Simulation summary

With HISS, we obtain for Ce3YRh4P4 (space group C2) (remark: doubtful: it includes the strain energy of another functional's geometry) a mixing enthalpy with respect to I41md YRhP and I41md CeRhP of 0.956 meV/atom.